Simulation summary

(100)-oriented GeSe2 surface (No. 43), 9.8 Å thick film
functional: revTPSS
computed smallest direct gap: 1.294 eV
experimental value: bulk GeSe2 (P21/c): band gap 2.5 eV (crystalline)

CdBrI (No. 156)
functional: GGA-PBEsol
computed band gap: 2.01 eV

(001)-oriented Ni2Cu3 surface (No. 12), 7.9 Å thick film
functional: PET-OMat-S (machine-learned potential)
surface energy: 2.39 J/m2

(110)-oriented HfSnO4 surface (No. 141), 9.6 Å thick film
functional: GGA-PBE
mean distance to the nearest neighbour: 2.000 Å
distance between the film's outermost nuclei: 9.319 Å
shortest distance between two atoms: 1.947 Å

(11-20)-oriented AlB2-type YB2 surface, 6.5 Å thick film
functional: GGA-PBEsol
work function: 2.84 eV

Pd (No. 225), substitutional Ag, on 1 of 27 sublattice sites
functional: GGA-PBE
remark: doubtful
density of states within about 0.4 eV of the Fermi level: 1.571 states/eV per atom

FeB (Cmcm), (001) surface, 10.3 Å film
functional: r²SCAN
remark: doubtful
work function: 4.85 eV
experimental value: FeB (Pnma): work function 3.6 eV

Cd2In2O5 (P-3m1), sheet, 1 layer
functional: HSE06@PBE
electron affinity: 6.96 eV

La2Pt3AuSn2Si2 (No. 5)
functional: SCAN
remark: doubtful: it includes the strain energy of another functional's geometry
formation energy: -0.97 eV/atom

(110)-oriented B2 NiMn surface, 12.2 Å thick film
functional: GGA-PBEsol
density of states within about 0.2 eV of the Fermi level: 0.659 states/eV per atom
spin polarisation near the Fermi level: -29.11 %
largest spin moment on one atom: 3.570 μB

Ti2Zn, slab model of the (001) surface, approximately 11 Å thick, with Hf on the outermost Ti sites
functional: DFT-LDA
density of states within about 0.2 eV of the Fermi level: 1.034 states/eV per atom
largest spin moment on one atom: 0.000 μB

(110)-oriented HfPdAl surface (No. 216), 8.7 Å thick film
functional: GGA-PBEsol
density of states within about 0.2 eV of the Fermi level: 1.042 states/eV per atom